We ran DFT (r2SCAN) on MgScVS4 (Imma) and found that its band-gap shift per unit pressure is -27.4 meV/GPa, its computed volumetric deformation potential of the energy gap is 2.16 eV, its computed aV (lowest direct gap) is 2.04 eV, its volume dependence of the magnetic moment, ∂ln m/∂ln V is 0.26 and its bulk modulus B is 78.8 GPa.
When LaTiSbO6 (Pna21) is calculated with hybrid DFT (HSE06), the computed minimum vertical gap between the valence and conduction bands is 4.43 eV, the computed band gap with SOC is 4.35 eV and the computed spin-orbit-corrected direct band-gap energy is 4.43 eV.